wollastonite (CaSiO3) in P-1, B substituting for Si (site 2 of 3), 1 in 6
functional: LDA
net spin magnetisation per cell: 1 Bohr magnetons
largest atomic spin magnetic moment: 0.466 Bohr magnetons

SiSSe in P3m1, sheet, 2 layers
functional: PBE+D3(BJ)
remark: doubtful
electron affinity: 5.49 eV

trigonal Sn2Ge5Si in P3m1
functional: AM05
electronic density of states near the Fermi level (within about 0.4 eV): 0.101 states/eV per atom

rhombohedral MoRe3S4Te4 in R3m, Mo-site Al (Al_Mo), sublattice concentration 1/4
functional: r²SCAN+D3(BJ)
remark: doubtful: it includes the strain energy of another functional's geometry
substitution energy E_sub: 1.32 eV

orthorhombic CoPd2Ni3 in Amm2, (0 1 0) slab, 3.7-Å-thick slab
functional: PBE
remark: doubtful
electronic density of states near the Fermi level (within about 0.2 eV): 1.522 states/eV per atom

trigonal Ba2SrZrTi2O9 in P-3m1
functional: MACE-MPA-0+D3(BJ) (machine-learned potential)
average volume per atom: 13.3 Å^3/atom

rhombohedral In4GaAs2Sb3 in R3m, (11-20) slab, 8.9-Å-thick slab
functional: r2SCAN
electron affinity: 3.81 eV

orthorhombic Ag2PdO2 in Immm, (0 1 0) slab, 4.6-Å-thick slab
functional: MACE-MPA-0 (machine-learned potential)
surface energy γ: 0.64 J/m^2

Cu2ClI in Pmc21
functional: PBE+D3(BJ)
calculated lowest direct band-gap energy E_dir: 0.525 eV

Pb3SSeTe in P3m1, (11-20) surface, 6.6 Å film
functional: HSE06
calculated VBM–CBM gap: 1.18 eV

cubic PdAl2 in Fm-3m, neutral Al-site vacancy (V_Al), supercell of 48 atoms
functional: r2SCAN
mean outward NN displacement Δr around the defect: -0.124 Å
maximum atomic displacement in the host lattice: 0.125 Å

HfZrTi2O8 in C222
functional: MACE-MPA-0 (machine-learned potential)
remark: doubtful: the cell and its end members may not have kept one structure
alloy formation enthalpy from the I-4m2 parent compounds ZrTiO4 and HfTiO4: 1.882 meV per atom

Pb3ZrTi2O9 in Cm, neutral Ti vacancy (6-fold site), 30-atom cell, from the pure elements
functional: PBE
remark: doubtful: it includes the strain energy of another functional's geometry
ΔEf: 13.03 eV

trigonal silicon carbide (SiC) in P3m1, C-site N (N_C) (site 1 of 5), sublattice concentration 1/20
functional: PBE+D3(BJ)
remark: doubtful: it includes the strain energy of another functional's geometry
substitution energy E_sub: -0.54 eV

tetragonal LaNi2P2 in I4/mmm, (1 0 0) slab, 5.9-Å-thick slab
functional: r2SCAN
average nearest-neighbor distance: 2.354 Å
slab thickness d between the centres of the outermost atoms: 4.208 Å
shortest interatomic distance: 2.149 Å

trigonal MgCdZn2O4 in P3m1, (11-20) slab, 8.4-Å-thick slab
functional: PBEsol+D3(BJ)
calculated VBM–CBM gap: 1.35 eV

HfSeTe in P-3m1, sheet, 2 layers
functional: PBE+D3(BJ)
electronic density of states near the Fermi level (within about 0.2 eV): 0.225 states/eV per atom

titanium monoxide (TiO), (11-20)-oriented film, roughly 8 Å in thickness, outermost Ti sites occupied by Sn
functional: rVV10
E_vac − EF: 3.94 eV

rhombohedral Al5P2As3 in R3m, (11-20) slab, 8.0-Å-thick slab
functional: HSE03
electron affinity: 4.12 eV

chalcopyrite ZnSnP2 in I-42d, (110) surface, 7.9 Å film
functional: PBE
electron affinity: 4.42 eV
expt.: ZnSnP2 (chalcopyrite, I-42d): electron affinity = 4.25 eV

tetragonal Zr4CAs4 in I4/mmm, (1 0 0) slab, 9.3-Å-thick slab
functional: PBE
VBM depth below vacuum: 4.47 eV

rhombohedral In4AlP2As3 in R3m
functional: PET-OMat-S (machine-learned potential)
G_Hill: 29.20 GPa
modulus of elasticity (Hill average): 74.29 GPa
elastic constant C11: 97.77 GPa
elastic constant C12: 34.80 GPa
elastic constant C13: 28.69 GPa
elastic constant C33: 109.1 GPa

monoclinic Sc4O3Se2S in C2, (1 0 0) slab, 4.4-Å-thick slab
functional: LDA
electron affinity: 3.97 eV

SnGe2 in P-3m1, neutral Sn vacancy, 24-atom cell
functional: PBEsol
mean outward NN displacement Δr around the defect: -0.521 Å
maximum atomic displacement in the host lattice: 0.554 Å